First-principles data

Task: estimate the a constant relaxation time in r2SCAN with spin-orbit coupling result for TlCuTe (Pnma) (temperature: 300).
Answer: S (undoped, T = 300 K) -121 μV/K

Q: What does r2SCAN+D4 give for ScGe$_2$F$_7$ (C2, no. 5)?
A: The magnetic moment is 0.00 μB/atom.

Q: What does hybrid DFT (HSE06) give for RbK3TiS4 (R3m, no. 160)?
A: The theoretical minimum direct band gap is 3.72 eV, the density ρ is 1.73 g cm⁻³ and the decomposition energy (negative if stable) is 46 meV per atom.

Q: What does DFT (PBEsol) give for ScTa2B4C (R-3m)?
A: The volume per atom is 9.7 Å^3/atom.